{"formula": "Hf5Ge3", "sg": "P63/mcm, hexagonal", "xc": "HSE03", "average DOS within approximately ±0.4 eV of the Fermi level [states/eV per atom]": 0.402}